compound, symmetry, case, functional, remark, result
hafnium tin oxide (Hf₂SnO₆), "Pbcn, orthorhombic", gap: HSE06, "MPB, on r2SCAN with the gap of HSE06", -, shortest anomalous-dispersion wavelength λ_min of a waveguide 536 nm
MgBeMn2Al4Mo3O16, P3m1, "temperature: 300, mass of: Al, mass: 69.7", "Boltzmann equation in r2SCAN, with Al's mass set to 69.7", without scattering by spins, "κL along b at room temperature (r2SCAN, phonon BTE, modified mass for one element) 14.37 W/m-K; κL along c at room temperature (r2SCAN BTE, mass of one atomic species changed) 10.33 W/m-K"
calcium lanthanum nitride (Ca₄LaN₃), "R3̄m, rhombohedral", spin-orbit: if heavy, "phonons alone in r2SCAN, at 300 K", -, "ρph(300 K) from r2SCAN with any SOC correction 14.40 μΩ cm; r2SCAN electron mean free path at room temperature, including any spin-orbit correction 29.2 nm"
scandium tantalum niobium oxide (Sc₁₀TaNb₉O₄₀), "C2, monoclinic", -, DFT-r2SCAN, -, computed E_gap 3.10 eV